Simulation summary

With HSEsol, we obtain for cubic Cu₅FeO₈ in #216 a net magnetization of 0.21 μ_B/atom.
Calculations on tetragonal Ag₂CuPSe₄ in #82 with r2SCAN yield a net magnetization of 0.00 μ_B/atom.
With HSE06+D3, we obtain for C18H10O3NSF5 in P21 a net magnetization of 0.00 μ_B/atom.
With r2SCAN, we obtain for Kurrol's salt (NaPO₃) in #14 a net magnetization of 0.00 μ_B/atom.